Simulation summary

Within r2SCAN+D4, CaAsTe3 (R-3) is found to have a calculated energy band gap of 1.26 eV.